Compound & Space group & Functional & Incompressibility [GPa] \\
\hline
Rb$_2$Na$_2$Mg$_3$CdBi$_4$ & No. 42 & r²SCAN & 17 \\